DFT results

crystal	space group	method	remark	mixing enthalpy with respect to Cm BeZn3SeTe3 and Cm BeCd3SeTe3 [meV atom⁻¹]
BeZn2CdSeTe3	No. 8	r2SCAN+rVV10	doubtful: it includes the strain energy of another functional's geometry	11.93